transition state of the gas-phase protolysis Pt(MeCp)(CH3)I2 + HI → Pt(MeCp)I3 + CH4, singlet PES by ωB97X-D3(BJ) => imaginary frequency magnitude 859 cm⁻¹, length of the additional Pt-H bond between the two reactants 2.00 angstrom, MBO of the extra Pt–H bond between the two reactants 0.13, net Hirshfeld charge on the first reactant moiety 0.44 e